Calculated properties

Within HSE06+SOC, electrons in the conduction band of orthorhombic YPdAs (space group Pnma) is found to have a thermopower at 300 K for a doping level of 1e+18 cm⁻³ of -16 uV/K, a thermopower at 300 K for a doping level of 1e+19 cm⁻³ of -108 uV/K, a thermopower at 300 K for a doping level of 1e+20 cm⁻³ of -82 uV/K and a thermopower at 300 K for a doping level of 1e+21 cm⁻³ of -39 uV/K. Electrons in the conduction band of orthorhombic AgNbS3 (space group Cmcm) was studied in HSE06+SOC, where its thermopower at 300 K for a doping level of 1e+18 cm⁻³ equals -411 uV/K, its thermopower at 300 K for a doping level of 1e+19 cm⁻³ equals -223 uV/K, its thermopower at 300 K for a doping level of 1e+20 cm⁻³ equals -75 uV/K and its thermopower at 300 K for a doping level of 1e+21 cm⁻³ equals -30 uV/K. Electrons in the conduction band of cubic Zr3N4 was studied in HSE06+SOC, where its thermopower at 300 K for a doping level of 1e+18 cm⁻³ equals -434 uV/K, its thermopower at 300 K for a doping level of 1e+19 cm⁻³ equals -241 uV/K, its thermopower at 300 K for a doping level of 1e+20 cm⁻³ equals -85 uV/K and its thermopower at 300 K for a doping level of 1e+21 cm⁻³ equals -22 uV/K. Electrons in the conduction band of 3R-AgScO2 was studied in r2SCAN+SOC, where its thermopower at 300 K for a doping level of 1e+18 cm⁻³ equals -463 uV/K, its thermopower at 300 K for a doping level of 1e+19 cm⁻³ equals -268 uV/K, its thermopower at 300 K for a doping level of 1e+20 cm⁻³ equals -103 uV/K and its thermopower at 300 K for a doping level of 1e+21 cm⁻³ equals -27 uV/K. Electrons in the conduction band of rhombohedral In4B6O15 (space group R3) was studied in HSE06+SOC, where its thermopower at 300 K for a doping level of 1e+18 cm⁻³ equals -415 uV/K, its thermopower at 300 K for a doping level of 1e+19 cm⁻³ equals -223 uV/K and its thermopower at 300 K for a doping level of 1e+20 cm⁻³ equals -75 uV/K. Within HSE06+SOC, electrons in AgInTeSe (space group I212121) is found to have a thermopower at 300 K for a doping level of 1e+18 cm⁻³ of -194 uV/K and a thermopower at 300 K for a doping level of 1e+19 cm⁻³ of -64 uV/K. Holes in monoclinic Cu2SiS3 (space group Cc) was studied in r2SCAN+SOC, where its thermopower at 300 K for a doping level of 1e+18 cm⁻³ equals 631 uV/K, its thermopower at 300 K for a doping level of 1e+19 cm⁻³ equals 434 uV/K, its thermopower at 300 K for a doping level of 1e+20 cm⁻³ equals 247 uV/K and its thermopower at 300 K for a doping level of 1e+21 cm⁻³ equals 97 uV/K. Electrons in the conduction band of rock-salt CsH (space group Fm-3m) was studied in r2SCAN+SOC, where its thermopower at 300 K for a doping level of 1e+18 cm⁻³ equals -515 uV/K, its thermopower at 300 K for a doping level of 1e+19 cm⁻³ equals -319 uV/K, its thermopower at 300 K for a doping level of 1e+20 cm⁻³ equals -140 uV/K and its thermopower at 300 K for a doping level of 1e+21 cm⁻³ equals -37 uV/K. Within r2SCAN+SOC, hole carriers in monoclinic TlHPO3 (space group P21/c) is found to have a thermopower at 300 K for a doping level of 1e+18 cm⁻³ of 624 uV/K, a thermopower at 300 K for a doping level of 1e+19 cm⁻³ of 426 uV/K, a thermopower at 300 K for a doping level of 1e+20 cm⁻³ of 232 uV/K and a thermopower at 300 K for a doping level of 1e+21 cm⁻³ of 71 uV/K. Hole carriers in orthorhombic BaGa2Se2S2 (space group Cccm) was studied in r2SCAN+SOC, where its thermopower at 300 K for a doping level of 1e+18 cm⁻³ equals 523 uV/K, its thermopower at 300 K for a doping level of 1e+19 cm⁻³ equals 327 uV/K, its thermopower at 300 K for a doping level of 1e+20 cm⁻³ equals 152 uV/K and its thermopower at 300 K for a doping level of 1e+21 cm⁻³ equals 35 uV/K. Within r2SCAN+SOC, electrons in the conduction band of orthorhombic Ag2ZnScF7 (space group Imm2) is found to have a thermopower at 300 K for a doping level of 1e+18 cm⁻³ of -424 uV/K, a thermopower at 300 K for a doping level of 1e+19 cm⁻³ of -232 uV/K and a thermopower at 300 K for a doping level of 1e+20 cm⁻³ of -79 uV/K. Within HSE06+SOC, electrons in the conduction band of trigonal Mg2SiO4 (space group P-3m1) is found to have a thermopower at 300 K for a doping level of 1e+18 cm⁻³ of -380 uV/K, a thermopower at 300 K for a doping level of 1e+19 cm⁻³ of -192 uV/K and a thermopower at 300 K for a doping level of 1e+20 cm⁻³ of -58 uV/K. Electrons in the conduction band of monoclinic IrBiAs (space group P21/c) was studied in HSE06+SOC, where its thermopower at 300 K for a doping level of 1e+18 cm⁻³ equals -429 uV/K, its thermopower at 300 K for a doping level of 1e+19 cm⁻³ equals -235 uV/K, its thermopower at 300 K for a doping level of 1e+20 cm⁻³ equals -76 uV/K and its thermopower at 300 K for a doping level of 1e+21 cm⁻³ equals -36 uV/K. Within HSE06+SOC, electrons in the conduction band of cubic perovskite CsCdF3 (space group Pm-3m) is found to have a thermopower at 300 K for a doping level of 1e+18 cm⁻³ of -382 uV/K, a thermopower at 300 K for a doping level of 1e+19 cm⁻³ of -194 uV/K and a thermopower at 300 K for a doping level of 1e+20 cm⁻³ of -58 uV/K. Within HSE06+SOC, holes in CaSnN2 (space group R-3m) is found to have a thermopower at 300 K for a doping level of 1e+18 cm⁻³ of 673 uV/K, a thermopower at 300 K for a doping level of 1e+19 cm⁻³ of 475 uV/K, a thermopower at 300 K for a doping level of 1e+20 cm⁻³ of 280 uV/K and a thermopower at 300 K for a doping level of 1e+21 cm⁻³ of 116 uV/K. Within HSE06+SOC, electrons in the conduction band of cubic IrSbTe (space group P213) is found to have a thermopower at 300 K for a doping level of 1e+18 cm⁻³ of -468 uV/K, a thermopower at 300 K for a doping level of 1e+19 cm⁻³ of -274 uV/K, a thermopower at 300 K for a doping level of 1e+20 cm⁻³ of -111 uV/K and a thermopower at 300 K for a doping level of 1e+21 cm⁻³ of -45 uV/K. Holes in MgS2 (space group Pa-3) was studied in HSE06+SOC, where its thermopower at 300 K for a doping level of 1e+18 cm⁻³ equals 649 uV/K, its thermopower at 300 K for a doping level of 1e+19 cm⁻³ equals 451 uV/K, its thermopower at 300 K for a doping level of 1e+20 cm⁻³ equals 255 uV/K and its thermopower at 300 K for a doping level of 1e+21 cm⁻³ equals 81 uV/K. Hole carriers in triclinic ZnS2O7 (space group P-1) was studied in r2SCAN+SOC (remark: The holes are so heavy that they may hop rather than move in bands, which the calculation assumes), where its thermopower at 300 K for a doping level of 1e+18 cm⁻³ equals 740 uV/K, its thermopower at 300 K for a doping level of 1e+19 cm⁻³ equals 541 uV/K, its thermopower at 300 K for a doping level of 1e+20 cm⁻³ equals 344 uV/K and its thermopower at 300 K for a doping level of 1e+21 cm⁻³ equals 148 uV/K. Within r2SCAN+SOC, hole carriers in berndtite (SnS2) (space group P-3m1) is found to have a thermopower at 300 K for a doping level of 1e+18 cm⁻³ of 674 uV/K, a thermopower at 300 K for a doping level of 1e+19 cm⁻³ of 476 uV/K, a thermopower at 300 K for a doping level of 1e+20 cm⁻³ of 279 uV/K and a thermopower at 300 K for a doping level of 1e+21 cm⁻³ of 105 uV/K. Within HSE06+SOC, hole carriers in monoclinic BiSbTe3 (space group P21/m) is found to have a thermopower at 300 K for a doping level of 1e+18 cm⁻³ of 574 uV/K, a thermopower at 300 K for a doping level of 1e+19 cm⁻³ of 388 uV/K, a thermopower at 300 K for a doping level of 1e+20 cm⁻³ of 210 uV/K and a thermopower at 300 K for a doping level of 1e+21 cm⁻³ of 53 uV/K. Hole carriers in trigonal ScAlWO6 (space group P-31c) was studied in r2SCAN+SOC, where its thermopower at 300 K for a doping level of 1e+18 cm⁻³ equals 739 uV/K, its thermopower at 300 K for a doping level of 1e+19 cm⁻³ equals 541 uV/K, its thermopower at 300 K for a doping level of 1e+20 cm⁻³ equals 343 uV/K and its thermopower at 300 K for a doping level of 1e+21 cm⁻³ equals 156 uV/K. Within HSE06+SOC, hole carriers in monoclinic Re2SbO6 (space group C2/c) is found to have a thermopower at 300 K for a doping level of 1e+18 cm⁻³ of -4 uV/K, a thermopower at 300 K for a doping level of 1e+19 cm⁻³ of -4 uV/K, a thermopower at 300 K for a doping level of 1e+20 cm⁻³ of -4 uV/K and a thermopower at 300 K for a doping level of 1e+21 cm⁻³ of -5 uV/K. Within HSE06+SOC, hole carriers in monoclinic KHC3O2 (space group P21/c) (remark: The holes are so heavy that they may hop rather than move in bands, which the calculation assumes) is found to have a thermopower at 300 K for a doping level of 1e+18 cm⁻³ of 813 uV/K, a thermopower at 300 K for a doping level of 1e+19 cm⁻³ of 614 uV/K, a thermopower at 300 K for a doping level of 1e+20 cm⁻³ of 416 uV/K and a thermopower at 300 K for a doping level of 1e+21 cm⁻³ of 215 uV/K. Within HSE06+SOC, electrons in IrSb3 (space group Im-3) is found to have a thermopower at 300 K for a doping level of 1e+18 cm⁻³ of -352 uV/K, a thermopower at 300 K for a doping level of 1e+19 cm⁻³ of -175 uV/K, a thermopower at 300 K for a doping level of 1e+20 cm⁻³ of -106 uV/K and a thermopower at 300 K for a doping level of 1e+21 cm⁻³ of -83 uV/K. Within HSE06+SOC, hole carriers in orthorhombic ordered In0.5Al0.5N (space group Pmc21) is found to have a thermopower at 300 K for a doping level of 1e+18 cm⁻³ of 558 uV/K, a thermopower at 300 K for a doping level of 1e+19 cm⁻³ of 361 uV/K, a thermopower at 300 K for a doping level of 1e+20 cm⁻³ of 176 uV/K and a thermopower at 300 K for a doping level of 1e+21 cm⁻³ of 54 uV/K. Within HSE06+SOC, holes in 15R-SiC (space group R3m) is found to have a thermopower at 300 K for a doping level of 1e+18 cm⁻³ of 603 uV/K, a thermopower at 300 K for a doping level of 1e+19 cm⁻³ of 405 uV/K, a thermopower at 300 K for a doping level of 1e+20 cm⁻³ of 214 uV/K and a thermopower at 300 K for a doping level of 1e+21 cm⁻³ of 62 uV/K. Hole carriers in rhombohedral Ba3ZnO4 (space group R-3c) was studied in HSE06+SOC, where its thermopower at 300 K for a doping level of 1e+18 cm⁻³ equals 662 uV/K, its thermopower at 300 K for a doping level of 1e+19 cm⁻³ equals 465 uV/K, its thermopower at 300 K for a doping level of 1e+20 cm⁻³ equals 273 uV/K and its thermopower at 300 K for a doping level of 1e+21 cm⁻³ equals 108 uV/K. Holes in La2MgGeO6 (space group R-3) was studied in r2SCAN+SOC, where its thermopower at 300 K for a doping level of 1e+18 cm⁻³ equals 777 uV/K, its thermopower at 300 K for a doping level of 1e+19 cm⁻³ equals 578 uV/K, its thermopower at 300 K for a doping level of 1e+20 cm⁻³ equals 380 uV/K and its thermopower at 300 K for a doping level of 1e+21 cm⁻³ equals 186 uV/K. Within HSE06+SOC, hole carriers in orthorhombic CsTeF5 (space group Pnma) (remark: The holes are so heavy that they may hop rather than move in bands, which the calculation assumes) is found to have a thermopower at 300 K for a doping level of 1e+18 cm⁻³ of 773 uV/K, a thermopower at 300 K for a doping level of 1e+19 cm⁻³ of 575 uV/K, a thermopower at 300 K for a doping level of 1e+20 cm⁻³ of 377 uV/K and a thermopower at 300 K for a doping level of 1e+21 cm⁻³ of 179 uV/K. Holes in Cs2Zn3S4 (space group Ibam) was studied in r2SCAN+SOC, where its thermopower at 300 K for a doping level of 1e+18 cm⁻³ equals 607 uV/K, its thermopower at 300 K for a doping level of 1e+19 cm⁻³ equals 411 uV/K, its thermopower at 300 K for a doping level of 1e+20 cm⁻³ equals 230 uV/K and its thermopower at 300 K for a doping level of 1e+21 cm⁻³ equals 99 uV/K. Hole carriers in tetragonal YAgCr2O8 (space group I-4) was studied in HSE06+SOC (remark: The holes are so heavy that they may hop rather than move in bands, which the calculation assumes), where its thermopower at 300 K for a doping level of 1e+18 cm⁻³ equals 742 uV/K, its thermopower at 300 K for a doping level of 1e+19 cm⁻³ equals 544 uV/K, its thermopower at 300 K for a doping level of 1e+20 cm⁻³ equals 346 uV/K and its thermopower at 300 K for a doping level of 1e+21 cm⁻³ equals 157 uV/K. Hole carriers in tetragonal SrCa2F6 (space group I4/mmm) was studied in HSE06+SOC, where its thermopower at 300 K for a doping level of 1e+18 cm⁻³ equals 764 uV/K, its thermopower at 300 K for a doping level of 1e+19 cm⁻³ equals 565 uV/K, its thermopower at 300 K for a doping level of 1e+20 cm⁻³ equals 369 uV/K and its thermopower at 300 K for a doping level of 1e+21 cm⁻³ equals 188 uV/K.